Task: estimate the PBEsol result for KLaTi2O6 (P4/mmm) (+2.4% shear strain between [100] and [001]).
Answer: average nearest-neighbor distance 2.085 angstrom, shortest bond length from La to its first coordination sphere 2.624 angstrom and maximum distance from La to its first-shell neighbors 2.748 angstrom

Q: What does PBE give for C2 Dy3 Mn6 Ni1 (No. 166)?
A: The V/N is 13.9 Å^3/atom.

Task: estimate the PBE result for Mo1 S5 Se1 W2 (No. 8) (uniaxially strained by +2% along [010], zero transverse strain) (remark: doubtful).
Answer: effective mass of electrons 0.64 m0

Task: estimate the LDA result for Au2 S4 W1 (No. 16) (remark: doubtful: it includes the strain energy of another functional's geometry).
Answer: energy per atom referenced to the P4̄2m atomic arrangement 82.79 meV atom⁻¹

Task: estimate the GFN1-xTB (tight binding) result for 21R-SiC (applied [0001]–[11̄00] shear of +2.25%).
Answer: directionally averaged hole effective mass (harmonic mean) 0.941 m0
As measured, unstrained SiC (6H, P63mc) has a hole mass of 1 m_e (single overall value).

Q: What does MACE-MPA-0 (machine-learned potential) give for a two-dimensional crystal of S2 V1 (isotropic in-plane strain of -2.4%)?
A: The strain energy is 9.512 meV atom⁻¹ and the average in-plane stress σ_2D (+ tensile, − compressive) is -2.279 N/m.

Q: What does SevenNet-0 (machine-learned potential) give for O4 Si1 Te1 (No. 65)?
A: The minimum optical phonon frequency ω_min at the Γ point (imaginary modes negative) is -96.48 cm⁻¹.

Task: estimate the HSE03 result for Mg3 Se1 Te2 (No. 187).
Answer: theoretical smallest valence-to-conduction band gap at the same k-point 1.682 eV

Q: What does r2SCAN give for calcite-type GaBO₃ (No. 167)?
A: The E_form is -2.37 eV atom⁻¹.

Q: What does PET-OMAD-S (machine-learned potential) give for C1 Mo2 N2 Nb1 (No. 187)?
A: The compression modulus is 327 GPa.

Task: estimate the PBEsol result for Ge2 O6 Sc1 Ta1 (No. 225) (at a pressure of 3 GPa).
Answer: theoretical band gap 1.67 eV

Q: What does r2SCAN+D3(BJ) give for S3 Te1 Ti1 W1 (No. 156)?
A: The mean density of states in a window of roughly ±0.2 eV centred on E_F is 0.425 states/eV per atom.

Task: estimate the PBE result for ordered Mg₀.₅Cd₀.₂₅Zn₀.₂₅S (No. 121).
Answer: V/N 23.0 Å^3/atom

Task: estimate the PBEsol result for Dy2 Ir1 Ni1 (No. 225) (ε_[001] = +1.5%, uniaxial).
Answer: crystal density 12.80 g/cm3, average nearest-neighbor distance 2.896 angstrom, shortest bond length from Ni to its first coordination sphere 2.896 angstrom, maximum distance from Ni to its first-shell neighbors 2.896 angstrom and mean transverse strain ε_trans -0.469 %

Q: What does PBE+D3(BJ) give for WMo2VTe8 (Pm) (+1% biaxial strain in the (001) plane)?
A: The V/N is 24.2 Å^3/atom.

Q: What does MACE-MPA-0 (machine-learned potential) give for B20 RuSi?
A: The compression modulus is 195 GPa.